First-principles data

1. Ba2 Cu2 Hf1 S1 Se4 in No. 8: HISS computed band gap Eg 1.20 eV
2. Ca1 I6 Mg1 Tl2 in No. 6: HSE06 computed band gap Eg 3.48 eV